First-principles data

Au5Mn2Si (Pbam) | HISS | magnetic moment 1.2 μB/atom
NiFeSb2O8 (Cmmm) | DFT (LDA) | magnetic moment 0.4 μB/atom
VSnHfS6 (P312) | r²SCAN+rVV10 | magnetic moment 0.1 μB/atom
CoNiRu (P3m1) | DFT (r2SCAN) | magnetic moment 0.9 μB/atom
CoPt6Al (P4/mmm) | DFT (r2SCAN) | magnetic moment 0.0 μB/atom
MnMg2Se3 (Imm2) | BEEF-vdW | magnetic moment 0.8 μB/atom
Fe5Cr3 (Cmmm) | revTPSS (remark: doubtful) | magnetic moment 0.6 μB/atom
Pt2Co3 (P-3m1), -1.5% biaxial strain in the (0001) plane | PBEsol+SOC | magnetic moment 1.1 μB/atom